Calculations on AlN with dual cation substitution by Zn (16.7%) and Ti (16.7%) in the layered-hexagonal (h-BN-type) phase, layers held planar (unstressed, disorder represented by a single Al32Zn8Ti8N48 quasirandom cell) with DFT-r2SCAN (remark: not checked against measurements) yield an E − Ewz of 162.7 meV per formula unit. With r²SCAN+rVV10, we obtain for AlN with dual cation substitution by Zn (25%) and Hf (25%) in the layered-hexagonal (h-BN-type) phase, layers held planar (unstressed, disorder represented by a single Al24Zn12Hf12N48 quasirandom cell) (remark: not checked against measurements) an E − Ewz of 115.0 meV per formula unit. Calculations on rock salt Al0.67Sc0.33N with Ti on 12.5% of the cation sites and compensating vacancies on 4.17% of the cation sites (stress-free, one quasi-random Al24Sc16Ti6N48 cell) with DFT-r2SCAN (remark: the same calculation in r2SCAN+rVV10 missed its lab check) yield an E − Ewz of 41.3 meV per formula unit. Calculations on the layered hexagonal polymorph of AlN (kept unbuckled) containing 8.33% calcium in its cation sublattice and 8.33% oxygen in its anion sublattice (unstressed, disorder represented by a single Al44Ca4N44O4 quasirandom cell) with DFT-PBEsol (remark: not checked against measurements) yield an E − Ewz of 170.1 meV per formula unit. Calculations on gadolinium-doped Al0.75Sc0.25N, hexagonal BN-like polymorph with planarity enforced, 12.5% cation-site doping (unstressed, disorder represented by a single Al30Sc12Gd6N48 quasirandom cell) with DFT (LDA) (remark: not checked against measurements) yield an E − Ewz of 90.3 meV per formula unit. With HSE06 on r²SCAN+rVV10 geometries, we obtain for B3 (zinc blende) GaN containing 12.5 at.% substitutional Mg (cation-site basis) and 4.17% compensating V_N (N-site basis) (unstressed, disorder represented by a single Ga42Mg6N46 quasirandom cell) (remark: not checked against measurements) an E − Ewz of 35.1 meV per formula unit. Calculations on In-substituted Al0.83Sc0.17N in the zinc blende structure, with an In cation site fraction of 16.7% (unstressed, disorder represented by a single Al32Sc8In8N48 quasirandom cell) with DFT (LDA) (remark: not checked against measurements) yield an E − Ewz of 54.5 meV per formula unit. Calculations on Sc-doped rocksalt AlN with 16.7% of the cation sites substituted (unstressed, disorder represented by a single Al40Sc8N48 quasirandom cell) with DFT-r2SCAN (remark: the same calculation in r2SCAN+rVV10 missed its lab check) yield an E − Ewz of 238.3 meV per formula unit. Calculations on layered hexagonal (held flat) Al0.67Sc0.33N with Be on 18.8% of the cation sites and compensating vacancies on 6.25% of the N sites (stress-free, one quasi-random Al23Sc16Be9N45 cell) with HSE06 on r²SCAN+rVV10 geometries (remark: not checked against measurements) yield an E − Ewz of 77.7 meV per formula unit. Calculations on cadmium-doped ZnO, hexagonal BN-like polymorph with planarity enforced, 41.7% cation-site doping (unstressed, disorder represented by a single Zn28Cd20O48 quasirandom cell) with DFT-PBEsol (remark: not checked against measurements) yield an E − Ewz of 88.6 meV per formula unit. Calculations on layered hexagonal (held flat) Al0.75Sc0.25N with Si on 12.5% of the cation sites and compensating vacancies on 4.17% of the cation sites (stress-free, one quasi-random Al28Sc12Si6N48 cell) with DFT-r2SCAN (remark: not checked against measurements) yield an E − Ewz of 173.3 meV per formula unit. With DFT-r2SCAN, we obtain for zinc blende GaN with Mg on 4.17% of the cation sites and Hf on 4.17% of the cation sites (stress-free, one quasi-random Ga44Mg2Hf2N48 cell) (remark: not checked against measurements) an E − Ewz of 28.2 meV per formula unit.